Simulation summary

crystal, symmetry, system, theory, remark, electron effective mass [electron masses]
Pd3PtO2Cl4, "C2/m, #12", -, DFT-r2SCAN, doubtful, 1.33
ScSb3Se4Te2, "Cm, #8", -, DFT (LDA), -, 0.23
CsK2OCl, "P4/mbm, #127", -, DFT-PBEsol, -, 0.38
GaAl4P4Sb, C2, -, DFT-PBEsol, -, 0.35
Ga2Se3, C2/m, -, PBEsol+D3(BJ), -, 0.15
Ba3SeTe2, P-3m1, -, DFT-PBEsol, -, 0.36
CsRb3Sc4S8, "R3m, #160", -, WC, -, 0.74
SnSSe, "C2/m, #12", -, rVV10, doubtful, 0.16
Ba2Bi2S5, "C2/m, #12", -, DFT-PBEsol, -, 0.34
Be2AlGaSi2N6, P1, -, DFT-HSE06, -, 0.38
AgCd2AlSe4, "I-42m, #121", -, DFT-r2SCAN, -, 0.13
Mg2Al2S3Te2, "P-3m1, #164", -, rev-vdW-DF2, -, 0.34
CuBSe2, "Pna21, #33", -, DFT-PBEsol, -, 0.52
Y4N2STe2, "C2/m, #12", -, WC, -, 0.55
BiS2, C2/m, -, r2SCAN+D3(BJ), -, 0.43
AsP5, "Cm, #8", "atomically thin sheet, 3 layers", rev-vdW-DF2, -, 0.17
Al5P2AsSb2, "Imm2, #44", -, TASK, -, 0.33
Na2CrO4, I-42m, -, DFT-PBEsol, -, 3.01
Rb2PdI6, I4/m, -, mTASK, doubtful, 0.61
Lu4S5O3, "Cm, #8", -, DFT-HSE06, -, 0.98
Ag2Ga2SO3, C2, -, optPBE-vdW, -, 0.15
PdPtAg2O4, P2/m, -, DFT-r2SCAN, doubtful: the gap is so narrow that the bands may be inverted, 0.81
NaAgInGaTe4, "I-4, #82", -, DFT-r2SCAN, -, 0.11
InGa5Al2P2As6, Fmm2, -, DFT-r2SCAN, -, 0.10